Relaxed structures from a DFT study of randomly placed Cu atoms on Ta sites in TaC (Fm-3m); 12.0 per 100 lattice sites, or 24% of the Ta sites

They can include metastable forms, forms that only their symmetry keeps from distorting, and reference structures, such as a clean host or a free molecule. Many lattices were held, and may come from another functional. Learned potentials proposed many of the starting structures, and made any amorphous part.

A periodic cell (104 C, 25 Cu and 79 Ta atoms), relaxed in PBEsol with the lattice free:
208
Lattice="6.6014 -8.837 6.6531 -11.0373 -6.6367 0.023 4.4219 -6.6098 -11.0856" pbc="T T T"
Ta -0.072 -13.238 -8.857
C -0.017 -11.057 -8.868
C -4.418 -11.026 -8.923
C 2.188 -8.832 -8.868
Ta 2.137 -6.626 -8.921
C 4.412 -6.605 -8.887
Ta -4.383 -13.237 -8.835
C -2.231 -13.25 -8.825
Ta -2.209 -11.053 -8.848
Ta 2.136 -11.026 -8.832
C -2.202 -8.812 -8.846
Ta 4.418 -8.824 -8.794
C -4.449 -15.393 -8.728
Ta -0.011 -8.882 -8.732
C 2.192 -6.55 -6.765
C 0.017 -17.656 -6.651
Ta -0.109 -15.5 -6.65
C -2.198 -15.419 -6.686
Ta 2.15 -13.272 -6.683
C -6.647 -11.032 -6.653
C -2.254 -11.007 -6.69
Ta 4.41 -6.595 -6.659
Ta 2.159 -4.37 -6.681
C 2.211 -15.451 -6.621
C -0.029 -13.264 -6.643
C -4.419 -13.242 -6.611
C 4.432 -13.227 -6.621
Ta -2.229 -13.144 -6.559
C 2.246 -11.085 -6.641
Ta 4.398 -11.021 -6.613
Ta -2.296 -8.888 -6.595
C -4.424 -8.845 -6.648
C -0.083 -8.777 -6.605
C 4.454 -8.802 -6.631
Ta -4.287 -15.589 -6.511
Cu -4.429 -11.062 -6.504
C 6.611 -11.049 -6.455
Cu 0.076 -10.939 -6.5
Cu 1.973 -8.933 -6.455
Ta 0.019 -6.552 -6.547
Cu -2.332 -17.762 -6.42
Ta 6.665 -13.172 -6.352
Cu 2.223 -6.736 -4.731
Cu -2.287 -6.552 -4.667
Cu -2.175 -11.014 -4.569
Ta 2.303 -19.856 -4.518
Cu -2.208 -15.452 -4.502
C 8.844 -15.517 -4.456
Cu 4.34 -13.257 -4.486
C 2.127 -13.243 -4.464
Ta 2.17 -11.119 -4.469
C -6.627 -8.836 -4.486
Ta 4.306 -8.743 -4.464
C 0.002 -19.876 -4.437
C -2.195 -17.677 -4.375
C 2.205 -17.651 -4.433
Ta -0.083 -17.636 -4.431
Ta 4.496 -17.613 -4.431
C 4.395 -15.453 -4.432
Cu 6.612 -15.464 -4.389
C -4.446 -15.412 -4.39
C -0.012 -15.447 -4.433
Ta 2.252 -15.393 -4.419
Cu 8.811 -13.318 -4.376
C -2.224 -13.178 -4.396
Ta -0.084 -13.241 -4.445
Ta -4.367 -13.146 -4.424
Ta -6.688 -11.011 -4.447
C 0.01 -11.047 -4.373
C 4.363 -10.985 -4.447
Ta -4.435 -8.861 -4.429
C -2.22 -8.869 -4.409
C 2.188 -8.86 -4.369
Ta -0.025 -8.827 -4.438
C -4.423 -6.681 -4.395
C 0.003 -6.626 -4.41
C 4.395 -6.586 -4.437
Ta 0.009 -4.393 -4.352
C 2.207 -4.389 -4.44
C 6.601 -17.725 -4.323
C 6.581 -13.206 -4.268
C -4.457 -11.033 -4.342
Cu 6.659 -11.006 -4.332
C 4.612 -13.233 -2.42
Ta 0.032 -19.891 -2.278
Ta -2.266 -17.651 -2.278
Ta -4.451 -15.396 -2.261
C 2.196 -15.439 -2.257
Cu 6.691 -13.338 -2.261
C 2.222 -11.082 -2.253
Ta 4.423 -11.055 -2.323
C -6.615 -6.752 -2.271
C -0.015 -17.653 -2.234
Ta 2.212 -17.656 -2.21
C 6.607 -15.511 -2.207
C -2.236 -15.433 -2.197
Ta -0.029 -15.406 -2.178
Ta 4.458 -15.359 -2.151
C -0.048 -13.251 -2.229
Cu 2.274 -13.304 -2.194
C -4.45 -13.226 -2.184
Ta -2.248 -13.231 -2.162
C 8.809 -13.235 -2.244
Ta -0.019 -11.087 -2.174
C -6.638 -11.034 -2.215
C 6.599 -10.98 -2.236
C -4.411 -8.857 -2.2
Ta -2.165 -8.858 -2.208
C 0.008 -8.851 -2.194
C -8.795 -8.828 -2.235
Ta 2.196 -8.784 -2.198
C 4.388 -8.808 -2.225
Ta -4.461 -6.714 -2.189
C -2.201 -6.668 -2.182
Ta 0.015 -6.653 -2.207
C 2.196 -6.614 -2.159
Ta 4.367 -6.587 -2.217
C -4.378 -4.515 -2.233
Ta -2.201 -4.464 -2.21
C -0.002 -4.411 -2.194
Ta 2.214 -4.339 -2.21
Ta -4.443 -11.028 -2.138
C -2.219 -11.048 -2.149
Cu -6.625 -8.902 -2.048
Cu -0.023 -2.149 -1.966
Cu -8.605 -8.848 -0.168
Cu -6.705 -6.484 -0.178
Ta 0.001 -17.681 -0.062
C 4.435 -15.425 -0.068
Cu 2.293 -15.306 -0.11
Cu 0.224 -13.35 -0.103
Cu 4.499 -13.277 -0.062
Ta 2.237 -11.236 -0.095
Ta 6.586 -11.06 -0.061
Ta -4.466 -4.486 -0.096
C 2.163 -4.414 -0.059
Ta -2.307 -2.251 -0.072
C -2.239 -17.666 -0.016
C -4.454 -15.459 0.019
C -0.068 -15.486 -0.011
Ta -2.289 -15.438 0.04
C -2.247 -13.255 0.045
C 2.358 -13.288 0.008
C 6.617 -13.239 0.045
C -4.39 -11.057 0.034
C 0.029 -11.085 0.017
C 4.416 -11.081 -0.04
Cu -6.73 -11.037 0.012
C -2.206 -8.856 0.024
C 2.21 -8.858 0.007
Ta 4.394 -8.857 0.007
Ta -4.459 -8.846 0.035
Ta 0.027 -8.81 0.045
C -4.443 -6.655 0.01
C -8.85 -6.626 0.029
C 0.009 -6.608 0.027
C 4.379 -6.616 0.033
C -6.615 -4.362 0.026
C -2.225 -4.433 0.016
Ta 0.014 -4.359 0.041
Ta 0.031 -0.062 -0.029
Ta -4.499 -13.232 0.053
Ta -2.13 -11.071 0.091
C -6.589 -8.893 0.051
Ta -2.161 -6.644 0.064
Ta 2.198 -6.545 0.076
C -0.047 -2.216 0.111
Cu 2.29 -4.175 1.979
Ta 0.005 -15.453 2.125
Ta -6.719 -8.914 2.12
Ta -2.234 -17.63 2.198
C -2.219 -15.463 2.248
C 0.023 -13.29 2.232
Ta 2.224 -13.347 2.197
Ta -4.416 -11.052 2.244
C 2.227 -11.102 2.171
Ta 4.405 -11.091 2.234
C -6.628 -11.05 2.202
C 6.605 -11.042 2.186
C -4.445 -8.853 2.241
C 0.017 -8.853 2.246
Ta 2.213 -8.923 2.205
C 4.388 -8.852 2.22
Ta -2.177 -8.833 2.248
C -2.22 -6.632 2.239
Ta 0.065 -6.577 2.228
Ta 4.338 -6.535 2.248
Ta -4.463 -15.486 2.283
C -4.448 -13.256 2.263
Ta -2.194 -13.282 2.259
C 4.419 -13.264 2.263
C -2.193 -11.06 2.259
Ta 0.053 -11.12 2.262
C 2.195 -6.653 2.273
C -0.017 -4.414 2.267
C 4.358 -11.082 4.433
C 0.005 -11.011 4.443
Ta 0.083 -8.78 4.443
C 2.206 -8.763 4.41
Ta -2.108 -15.556 4.458
C -4.432 -15.444 4.461
C -2.223 -13.269 4.452
Ta -4.54 -13.232 4.473
Cu 0.089 -13.192 4.478
Ta -2.148 -11.04 4.454
Ta 4.341 -8.946 4.451
C 4.391 -6.655 4.48
Cu 2.135 -10.896 4.69

A periodic cell (104 C, 25 Cu and 79 Ta atoms), relaxed in PBEsol with the lattice free:
208
Lattice="-11.0644 -0.0041 -6.6363 -4.3826 8.8788 8.7817 4.4125 8.933 -8.8209" pbc="T T T"
Cu -4.465 8.827 -13.293
C -6.63 8.883 -13.192
Ta -8.78 6.739 -11.073
C -6.635 11.115 -11.055
C -8.824 13.321 -11.061
C -6.628 6.71 -10.998
Ta -4.409 6.688 -10.972
Ta -6.571 8.882 -11.033
C -4.434 8.892 -10.986
C -0.046 8.946 -11.006
Ta -2.325 8.985 -11.033
Cu -4.367 11.034 -10.992
Ta -8.918 4.5 -8.917
Ta -8.879 8.865 -8.854
C -8.831 11.118 -8.862
Ta -6.6 11.116 -8.857
C -6.669 4.462 -8.84
C -8.837 6.674 -8.84
C -4.392 6.699 -8.819
Cu -2.314 6.712 -8.817
C -6.621 8.894 -8.83
Ta -0.153 8.937 -8.784
C 2.138 8.943 -8.823
Cu -4.372 9.009 -8.8
C -2.296 8.953 -8.804
C -4.475 11.214 -8.804
Cu -2.219 11.195 -8.806
Ta -8.778 13.396 -8.786
C -6.615 13.357 -8.847
Ta -6.475 6.67 -8.747
Cu -9.073 15.646 -6.87
Cu -0.028 11.293 -6.788
Ta -2.056 13.304 -6.769
Ta -8.881 2.244 -6.66
Ta -2.362 4.464 -6.674
Ta -8.838 11.064 -6.656
C -11.044 11.152 -6.653
Ta -4.439 11.216 -6.653
Cu -6.923 13.76 -6.69
C -6.534 15.708 -6.654
C -6.672 2.228 -6.642
Ta -6.647 4.429 -6.647
C -4.473 4.414 -6.646
C -8.868 4.469 -6.636
C -11.044 6.707 -6.647
C -6.601 6.656 -6.618
Cu -4.377 6.716 -6.647
C -2.312 6.687 -6.613
Ta -0.151 6.657 -6.619
C 2.117 6.699 -6.627
C -8.838 8.871 -6.636
Ta -6.566 8.861 -6.608
C -0.022 8.864 -6.622
Ta 2.247 8.864 -6.649
C -4.442 8.96 -6.618
Ta -2.357 8.95 -6.574
C -6.625 11.072 -6.646
C -2.243 11.121 -6.623
C 2.25 11.056 -6.612
C -8.876 13.284 -6.649
C -4.331 13.382 -6.648
Ta -11.098 4.529 -6.541
Ta -8.888 6.672 -6.55
Cu -10.829 17.606 -6.428
Ta -10.918 2.125 -4.45
C -8.836 2.149 -4.477
Ta -0.027 8.898 -4.469
C -11.047 9.018 -4.531
Ta 2.165 11.098 -4.481
Ta -6.6 11.182 -4.498
C -11.032 13.393 -4.472
Ta -8.812 13.391 -4.527
C -6.607 13.372 -4.45
C -2.192 13.381 -4.464
Cu -10.772 15.627 -4.462
Ta -6.661 15.581 -4.519
C -4.461 2.201 -4.41
Ta -6.704 2.274 -4.428
C -11.033 4.296 -4.432
C -6.637 4.44 -4.432
Cu -4.384 4.411 -4.409
C -2.218 4.403 -4.402
Ta -0.021 4.447 -4.445
C 2.184 4.515 -4.409
Cu -10.979 6.335 -4.409
Ta -6.457 6.631 -4.444
C -4.383 6.58 -4.439
Cu -2.346 6.586 -4.418
C -8.756 6.746 -4.438
C -0.024 6.688 -4.44
Ta -8.918 8.935 -4.418
C -6.603 8.919 -4.447
Cu -4.386 8.893 -4.444
C 2.209 8.92 -4.426
C -2.208 8.99 -4.432
C 0.005 11.141 -4.429
Ta -11.065 11.174 -4.416
C -8.827 11.159 -4.447
C -4.418 11.209 -4.449
Ta -2.2 11.216 -4.39
Ta 0.042 13.349 -4.374
Ta -4.41 13.423 -4.443
C -8.748 15.547 -4.409
C -4.396 15.608 -4.441
Cu -8.855 4.322 -4.335
Cu -11.161 8.458 -2.63
Ta -11.012 4.376 -2.331
Ta -8.885 6.735 -2.303
C -6.619 6.681 -2.251
Ta -0.062 6.689 -2.283
Ta -2.221 8.849 -2.263
Ta -6.524 8.937 -2.27
C -4.388 8.92 -2.257
C -10.949 11.226 -2.258
C -6.647 2.241 -2.219
C -2.248 2.257 -2.196
Ta -0.004 2.261 -2.216
Ta -6.688 4.44 -2.249
C -8.838 4.493 -2.221
C -4.436 4.453 -2.163
Ta -2.231 4.488 -2.175
C -0.022 4.48 -2.198
C -11.019 6.529 -2.235
Ta -4.35 6.63 -2.213
C -2.215 6.672 -2.238
C -8.802 8.923 -2.239
C -0.001 8.9 -2.244
Cu -12.826 10.647 -2.198
Ta -8.824 11.126 -2.214
C -6.598 11.138 -2.244
C -2.195 11.103 -2.245
Ta 0.007 11.1 -2.195
Ta -4.39 11.193 -2.244
C 0.144 13.289 -2.245
Ta -11.028 13.42 -2.247
C -8.831 13.368 -2.234
C -4.457 13.382 -2.244
Cu -1.78 13.757 -2.235
C -6.61 15.598 -2.239
Ta -4.472 15.573 -2.221
C -2.224 15.699 -2.248
Cu -0.012 15.894 -2.186
Ta -4.454 2.281 -2.145
Ta -6.68 13.339 -2.107
C -6.631 4.469 -0.064
C -13.226 6.635 -0.105
Ta -6.628 6.649 -0.072
C -4.423 6.775 -0.081
Ta -13.291 8.822 -0.082
Ta -8.835 8.882 -0.068
C -6.602 8.89 -0.052
C -13.276 11.13 -0.095
Ta -11.084 11.098 -0.109
Cu -6.855 11.2 -0.11
Ta -2.14 11.241 -0.101
C -2.195 13.393 -0.058
Ta -2.097 15.612 -0.07
C -4.402 2.144 -0.026
C 0.001 2.269 -0.015
Ta -8.871 4.41 -0.02
C -2.173 4.384 0.002
Ta -11.018 6.679 0.023
C -8.829 6.667 -0.045
C -11.053 8.878 -0.041
Ta -0.027 8.871 -0.04
Ta -4.375 9 -0.019
C -2.209 8.98 -0.042
C -8.91 11.084 -0.035
C -4.373 11.161 -0.037
C -6.615 13.347 -0.017
Cu -8.777 13.356 -0.043
Ta -4.356 13.361 -0.044
Ta 0.014 13.439 -0.039
C -4.419 15.588 -0.029
C -0.016 15.575 -0.026
Ta -2.2 2.214 0.075
Cu -4.305 4.28 0.078
Cu -2.15 6.416 0.191
Ta -4.316 6.603 2.022
C -6.551 6.642 2.141
C -13.221 8.907 2.106
Ta -6.592 8.918 2.127
C -4.384 8.903 2.146
Ta -8.854 11.083 2.118
Cu -2.248 4.327 2.187
C -4.376 4.469 2.186
Ta -8.758 6.641 2.173
C -2.176 6.733 2.196
Ta -11.116 8.91 2.206
C -8.815 8.888 2.166
Ta -2.163 8.971 2.157
C -6.632 11.12 2.16
Ta -4.38 11.167 2.173
C -2.188 11.165 2.178
C -4.431 13.365 2.153
Ta -2.164 13.386 2.233
C -4.38 6.65 4.328
Ta -2.162 6.614 4.267
Ta -4.418 8.901 4.317
C -4.454 11.129 4.348
Ta -6.55 6.629 4.388
C -2.226 8.758 4.375
C -11.03 8.894 4.392
Ta -8.779 8.851 4.388
C -6.599 8.899 4.366
Ta -6.687 11.151 4.402
C -4.403 9.002 6.518
Ta -6.562 8.913 6.604

A periodic cell (104 C, 25 Cu and 79 Ta atoms), relaxed in PBEsol with the lattice free:
208
Lattice="-0.0042 -8.8822 8.8359 -4.4192 8.8817 8.8375 -13.25 -2.222 -2.2041" pbc="T T T"
C -8.909 -2.096 -0.076
C -13.245 -2.215 0.002
Ta -10.977 -2.199 -0.024
Ta -4.435 -0.066 -0.005
C -2.204 -0.031 -0.01
Ta -6.761 -4.355 2.106
Cu -8.777 -2.165 2.133
Ta -6.672 0.007 2.144
C -13.249 -4.444 2.209
Ta -10.982 -4.404 2.202
Ta -4.419 -2.27 2.178
Ta -13.281 -2.187 2.208
C -11.016 -2.204 2.215
C -6.643 -2.211 2.201
C -2.228 -2.235 2.201
Ta -0.043 -2.17 2.205
C -13.249 0 2.208
Ta -10.91 -0.007 2.234
C -8.801 0.001 2.16
C -4.426 -0.03 2.205
Ta -2.252 0.012 2.229
Ta -13.32 2.153 2.19
C -2.221 2.189 2.201
C -8.85 -4.353 2.266
Cu -8.845 2.178 2.35
C -6.623 0.008 4.349
C -13.244 -6.653 4.414
Ta -11.046 -6.664 4.408
C -8.829 -6.655 4.427
Ta -6.639 -6.592 4.421
C -11.044 -4.435 4.429
C -6.644 -4.419 4.371
C -2.213 -4.439 4.43
C -13.249 -2.204 4.428
Ta -11.005 -2.201 4.424
C -4.444 -2.211 4.421
Ta -2.233 -2.223 4.396
C -15.429 0.02 4.428
C -11.064 0.011 4.39
Ta -4.425 0.018 4.427
C -2.219 -0.022 4.429
Ta -15.451 2.23 4.435
C -13.232 2.229 4.405
Ta -11.023 2.164 4.404
Ta -6.626 2.177 4.367
C -4.431 2.196 4.434
Ta -2.253 2.175 4.449
C -8.829 2.272 4.45
C -15.445 4.449 4.432
C -6.62 4.432 4.422
C -2.206 4.392 4.414
Ta -13.173 -8.89 4.531
Ta -8.84 -4.452 4.479
Ta -13.248 -4.435 4.451
Ta -4.447 -4.444 4.453
C -8.833 -2.244 4.488
Ta -6.689 -2.181 4.478
Ta -13.229 0.008 4.487
Cu -8.948 -0.048 4.518
Ta -4.375 4.392 4.459
Cu -6.623 0.026 6.46
C -13.298 -8.937 6.632
C -8.801 -8.853 6.617
C -6.643 -6.658 6.61
Cu -13.175 -6.644 6.623
C -10.991 -6.58 6.626
Ta -8.832 -6.648 6.639
C -2.177 -6.564 6.64
Cu -4.473 -6.425 6.629
C -13.266 -4.394 6.621
C -8.867 -4.419 6.644
C -4.376 -4.341 6.597
C -11.058 -2.243 6.602
C -6.66 -2.181 6.647
C -2.21 -2.199 6.633
C -13.277 -0.053 6.631
C -4.4 -0.042 6.634
Ta -2.215 0.003 6.646
Cu -13.066 2.103 6.626
Ta -8.851 2.1 6.62
Cu -4.566 2.075 6.634
C -15.442 2.24 6.643
C -6.684 2.192 6.638
C -10.991 2.254 6.615
C -8.834 4.428 6.619
Ta -6.587 4.371 6.61
C -13.222 4.52 6.552
Ta -11.095 4.517 6.611
C -4.399 4.454 6.637
Ta -17.644 6.62 6.618
C -15.45 6.618 6.612
C -6.601 6.591 6.637
C -11.039 6.668 6.647
Cu -11.089 -8.666 6.674
Cu -6.532 -4.492 6.687
Ta -11.099 -4.432 6.677
Ta -2.213 -4.395 6.742
Ta -13.323 -2.217 6.652
Ta -4.488 -2.225 6.689
Ta -8.868 -2.136 6.654
Cu -11.096 -0.059 6.666
C -8.819 -0.018 6.701
Ta -15.521 0.078 6.671
Ta -15.337 4.407 6.678
Ta -8.812 6.624 6.684
Cu -15.492 -2.417 8.648
Ta -13.197 -8.914 8.76
C -11.039 -8.862 8.847
Ta -8.806 -8.816 8.792
C -6.618 -8.81 8.826
C -13.255 -6.677 8.822
C -4.422 -6.675 8.799
Ta -2.318 -6.723 8.79
C -8.825 -6.616 8.822
Ta -6.528 -6.532 8.802
C -11.054 -4.43 8.841
Ta -8.847 -4.403 8.827
Cu -4.488 -4.449 8.771
C -13.294 -2.26 8.8
Cu -10.989 -2.163 8.775
C -8.805 -2.226 8.834
C -4.444 -2.156 8.849
Ta -13.199 -0.086 8.829
C -15.385 0.08 8.831
Ta -4.41 0.095 8.83
C -2.235 0.076 8.778
C -13.239 2.092 8.8
Ta -11.129 2.191 8.781
C -8.86 2.193 8.835
C -11.05 4.359 8.804
Ta -8.805 4.428 8.818
C -6.627 4.422 8.826
C -15.439 4.47 8.844
C -8.817 6.645 8.841
Ta -6.575 6.677 8.805
C -4.368 6.654 8.839
Ta -11.064 -6.7 8.859
C -2.208 -4.509 8.855
Ta -13.325 -4.411 8.857
C -6.645 -4.389 8.858
Cu -2.301 -2.437 8.867
Ta -6.626 -2.203 8.897
C -11.043 -0.02 8.906
Ta -8.862 -0.041 8.909
C -6.631 0.004 8.877
Ta -6.616 2.18 8.853
C -4.416 2.238 8.857
Ta -15.402 2.275 8.852
Ta -4.451 4.448 8.854
Cu -11.363 6.389 8.86
Cu -13.238 4.074 9.103
Cu -13.323 -2.249 10.914
C -11.042 -6.677 11.03
C -6.633 -6.633 11.017
Cu -4.432 -6.546 11
C -13.242 -4.48 11.032
Ta -2.24 -4.529 11.005
Ta -11.002 -4.4 11.022
C -8.84 -4.403 11.044
Cu -15.352 -4.138 11.013
C -2.199 -2.284 11.046
Cu -8.883 -2.218 11.021
Ta -4.294 -2.203 11.017
C -13.233 -0.068 11.043
Ta -15.429 -0.023 10.954
C -15.421 2.23 11.044
C -11.058 2.239 11.043
Ta -8.915 2.263 11.016
C -8.873 4.431 11.048
Ta -6.616 4.394 11.036
C -4.411 4.469 11.046
Ta -6.601 -4.408 11.084
C -4.409 -4.405 11.072
C -11.066 -2.273 11.082
C -6.599 -2.205 11.072
C -15.496 -2.111 11.072
Ta -11.07 -0.219 11.114
C -4.431 -0.087 11.058
C -8.838 0.001 11.09
Ta -6.652 0.014 11.084
Cu -4.119 1.896 11.055
Cu -13.179 2.18 11.089
C -6.685 2.209 11.075
Ta -13.253 -4.437 13.177
C -11.046 -4.449 13.236
Ta -8.861 -4.365 13.237
Cu -11.118 -2.278 13.245
Ta -4.453 4.405 13.188
Ta -15.393 -2.23 13.266
C -13.272 -2.198 13.259
C -8.78 -2.208 13.313
Ta -6.613 -2.198 13.263
C -4.398 -2.233 13.271
C -15.443 0.006 13.257
Ta -13.251 -0.012 13.268
C -11.033 0.009 13.272
Ta -8.844 -0.03 13.312
C -6.6 -0.004 13.291
Ta -4.372 0.014 13.272
C -8.849 2.223 13.258
Ta -6.624 2.211 13.313
C -4.43 2.236 13.272
Cu -6.96 0.356 15.45
Ta -13.206 -2.164 15.503
Ta -4.395 -2.171 15.453
C -8.897 -0.081 15.479
Ta -10.987 -0.007 15.468
C -4.38 0.008 15.472
